ScBN2 (space group #38) / rev-vdW-DF2 / density of states within about 0.2 eV of the Fermi energy 0.066 states/eV per atom